| Compound | Case | Functional | Remark | Fermi contact coupling of 73Ge at the atom carrying the most spin, charge state 0 [MHz] |
|---|---|---|---|---|
| interstitial H in the Al2O3/Ge(001) interface region | 2.2 Å into the Ge from interface 2, the lower (001) face of Ge against Al2O3, bonded to 1 O at charge +1, bonded to 1 Ge at charge -1 | HSE06 | one site in one model; this method missed its lab check | -97.0 |